crystal; functional; γGB [J m-2]; ideal work of separation [J m-2]; mean solute segregation energy [eV per solute]
Co-segregated Σ5(310) grain boundary in Al (two solute atoms); VASP (PBEsol); -0.179; 2.28; -0.593